{"formula": "BaSrMnO4", "sg": "I4mm", "case": "at 600 K", "xc": "r2SCAN+U", "intragranular κ_lat along the a axis (grain size 100 nm) [W/m·K]": 3.3, "κ_L along b in a single 100 nm grain [W/m·K]": 3.3, "κ_L ∥ c (within one 100 nm grain) [W/m·K]": 1.4}
{"formula": "CaLaCoNbO6", "sg": "Pc", "xc": "r2SCAN+U", "1D u_rms(Ca) at 298 K [Å]": 0.089, "1D u_rms(La) at 298 K [Å]": 0.078, "1D u_rms(Co) at 298 K [Å]": 0.069, "1D u_rms(Nb) at 298 K [Å]": 0.062, "1D u_rms(O) at 298 K [Å]": 0.085}